Simulation summary

When Ni2P in P-62m is calculated with r2SCAN, the net magnetization is 0.0 μ_B/atom. We ran r2SCAN+rVV10 on Lu2Y5Ni2 in C2/c and found that its mean atomic volume is 26 Å^3/atom. When SiAsSe in Pnna is calculated with r2SCAN+rVV10, the density is 4.10 g/cm³, the energy relative to the most stable decomposition products is -8 meV/atom and the cohesive energy Ec is 3.84 eV/atom. When Hf2Sb in I4/mmm, no. 139 is calculated with PBEsol, the ΔHf is -0.5 eV/atom.